Calculated properties

CdNSe3 (R-3) by rVV10 (remark: without LO-TO splitting) -> highest zone-center phonon frequency 608 cm-1
AsCd₄P₂Rb (No. 166), (0001) biaxial strain, ε_∥ = +1.5%, ε_⊥ = 0 by BEEF-vdW -> energy relative to the unstrained cell 2.989 meV/atom, mean in-plane stress, positive in tension 1.413 GPa